Within DFT (r2SCAN), In6ZrMg in P4/mmm is found to have a mean Bader basin volume (Mg) of 7.8 Å³, a mean Bader basin volume (Zr) of 18.3 Å³ and a mean Bader basin volume (In) of 26.3 Å³.

SrGa3 in P63/mmc was studied in DFT (r2SCAN), where its mean Bader basin volume (Sr) equals 20.1 Å³ and its mean Bader basin volume (Ga) equals 24.3 Å³.

Within DFT (r2SCAN), Gd in Cmme is found to have a mean Bader basin volume (Gd) of 34.1 Å³.

Within DFT (r2SCAN), VMg2LaN4 in Pmn21 is found to have a mean Bader basin volume (La) of 20.6 Å³, a mean Bader basin volume (Mg) of 5.4 Å³, a mean Bader basin volume (V) of 7.9 Å³ and a mean Bader basin volume (N) of 18.2 Å³.